Within r2SCAN+D3(BJ), demicheleite-(Br) (BiSBr) is found to have a hole eff. mass (directional harmonic avg.) of 1.139 m₀.